Simulation summary

TiSi2-type RuAl2, -1% uniaxial strain parallel to [100] by GGA-PBEsol => strain energy Es 1.481 meV atom⁻¹, tension-positive uniaxial stress -3.241 GPa
Ba2YTaF12 in C222, -1% uniaxial strain parallel to [010] by PET-OMat-S (machine-learned potential) => strain energy Es 0.186 meV atom⁻¹, tension-positive uniaxial stress -0.382 GPa
ScOs2 in P63/mmc, +1.5% uniaxial strain along [1-100], other dimensions held by GGA-PBE (remark: doubtful: the k-mesh, or the interpolation on it, may be too coarse) => strain energy Es 3.870 meV atom⁻¹, tension-positive uniaxial stress 4.642 GPa
wurtzite indium arsenide in P6_3mc, shear strain of +0.75% between the [1-100] and [11-20] directions by GGA-PBEsol => strain energy Es 0.105 meV atom⁻¹, shear component of the stress tensor 0.171 GPa